According to HISS+SOC, SnNi2La2SiAs2 in P4mm (+1% biaxial strain in the (001) plane) has a theoretical bandgap of 0.0 eV. At the SevenNet-0 (machine-learned potential) level, Cd2B2SiO7 in P-421m shows a mean atomic volume of 10 A^3/atom.